DFT results

compound, symmetry, case, method, remark, surface formation energy [J/m²]
Pt2In3, P-3m1, "(10-10) surface, 11.8 Å film", MACE-MPA-0 (machine-learned potential), -, 0.97
Au₃CaZn₃ (0001), P6₃/m, 10.5 Å film, r2SCAN meta-GGA, -, 0.83
AlC₂RuZr₄ (112̄0), P6̄m2, 6.5 Å film, PET-OMat-S (machine-learned potential), -, 1.66
Au₃La₂Pd₂ (001), C2/m, 13.4 Å film, HSE06 hybrid DFT, doubtful: it includes the strain energy of another functional's geometry, 1.11
CoFePd₂ (100), I4/mmm, 3.7 Å film, PET-OMat-S (machine-learned potential), -, 1.74
RhTa₅ (110), P4/mmm, 6.9 Å film, PET-OMAD-S (machine-learned potential), -, 2.56
Ba₂CaO₆U (010), P2₁/c, 12.2 Å film, DFT-LDA, -, 1.26
HfZr2, P6/mmm, "(10-10) surface, 4.3 Å film", rMS-RPBEl, doubtful: it includes the strain energy of another functional's geometry, 1.95
CaGaI₃ (110), C2/m, 12.9 Å film, DFT-LDA, doubtful: it includes the strain energy of another functional's geometry, 0.24
Al₂FeSc (110), P4/mmm, 8.3 Å film, HSE06 hybrid DFT, doubtful: it includes the strain energy of another functional's geometry, 1.43
Cd₂F₅K (100), Immm, 5.2 Å film, r2SCAN meta-GGA, -, 0.66
BaITe (010), Immm, 6.5 Å film, r2SCAN meta-GGA, -, 0.12
UGeO4, I41/a, "(001) surface, 5.5 Å film", PET-OMat-S+D3(BJ) (machine-learned potential), -, 1.10
Cu₃Ir (112̄0), R3̄m, 3.9 Å film, HSE06 hybrid DFT, doubtful: it includes the strain energy of another functional's geometry, 1.99
orthorhombic CoGeMn (001), -, 3.5 Å film, HSE06 hybrid DFT, doubtful: it includes the strain energy of another functional's geometry, 1.18
InNi₃ (101̄0), P6₃/mmc, 9.1 Å film, BEEF-vdW, doubtful: it includes the strain energy of another functional's geometry, 1.23
Al₃RuSc₂ (101̄0), P6₃/mmc, 4.6 Å film, DFT (PBEsol), -, 1.52
HfO₄W (110), I4₁md, 7.2 Å film, WC, doubtful: it includes the strain energy of another functional's geometry, 1.39
zircon-type scandium vanadate (110), I4₁/amd, 4.8 Å film, PET-OMat-S (machine-learned potential), -, 0.64
AuCoK₂O₄ (010), Amm2, 4.4 Å film, DFT (PBEsol), -, 0.18
Cu2ZnGeS2Se2, Pmn21, "(010) surface, 13.2 Å film", vdW-DF3-opt1, doubtful: it includes the strain energy of another functional's geometry, 0.33
Rb₂Se₄Sn₂Sr (010), C2/m, 8.4 Å film, r2SCAN+D3(BJ)-ATM, doubtful: it includes the strain energy of another functional's geometry, 0.37
Ti2W2C3, C2/m, "(001) surface, 5.1 Å film", r2SCAN+SOC, doubtful: it includes the strain energy of another functional's geometry, 2.73
BaCaSn (001), Pnma, 9.6 Å film, PET-OMat-S (machine-learned potential), -, 0.45